DFT results

cubic aluminium fluoride, point defect F_i^{0}, 32-atom cell | DFT-PBEsol | total magnetic moment per cell: 1 μB | largest atomic spin magnetic moment: 0.703 μB
HfSi5C6 [Pm, #6], point defect N_C (site 2 of 6), 1 in 12 | DFT (r2SCAN) | ΔE_sub: -0.33 eV
Pt2Pd3 [Immm, #71], (110) slab, 9.1 Å film | DFT-PBE | work function Φ: 5.41 eV
BaMg2Sb2 [P4/nmm] | r2SCAN+rVV10 | DOS within ~0.4 eV of EF: 0.326 states/eV per atom
Fe8Co4Ni3Pd [Pmm2, #25] | PET-OMat-S (machine-learned potential) | volume per atom: 11.6 Å3/atom
ruthenium aluminide, (110) film, about 12 Å thick, with Zr for the outermost Al | DFT (r2SCAN) | work function Φ: 4.46 eV
W4SSe7 [Pm], Bi substituting for Se (site 6 of 7), 7.14% Bi | DFT-PBEsol | calculated largest energy gap near the Fermi level: 0.713 eV | calculated energy of the lowest unoccupied state relative to the highest occupied state: 0.000 eV
WMo2 [Fmmm], (010) surface, 4.4 Å film | rev-vdW-DF2 | DOS within ~0.2 eV of EF: 1.058 states/eV per atom
GeBi2Te4 [R3m], sheet, 1 layer | DFT (LDA) | energy of cleavage: 0.33 J/m^2
Fe2As [P4/nmm], Ni substituting for Fe (12-fold site), 1 in 16 | DFT-PBEsol | lattice constant a: 3.548 Å | c-axis lattice parameter: 5.812 Å | ⟨dNN⟩ (dopant site, 12-fold coordination): 2.502 Å | volume change per atom: -0.730 %
half-Heusler ScAuSn, (110) slab, 11.5 Å film | DFT (r2SCAN) | work function Φ: 4.18 eV
CrFeN2 [P3m1], S substituting for N (next to 1 Cr and 3 Fe), 5.56% S | DFT-PBE | DOS within ~0.4 eV of EF: 0.712 states/eV per atom | DOS spin polarization near EF: 3.85 % | total magnetic moment per cell: 13.23 μB | largest atomic spin magnetic moment: 1.752 μB